formula  case  theory  remark  mean length of the stretching bonds [Å]
Q³ α-cristobalite SiO2(101) surface (4.9 SiOH nm⁻²)  band of the O-H stretch of weakly hydrogen-bonded OH bonded to Si (the highest in wavenumber of 3 such; one mode per cell) at the reacting site after the step Hf-O-H* + TiCl4 → Hf-O-TiCl3* + HCl (earlier: HfCl4 binds at O-H and loses Cl as HCl, then H2O replaces the grafted group's Cl with OH, releasing HCl (three times)), 1.6 nm² surface cell  DFT (PBEsol)  the product may have lower forms  0.977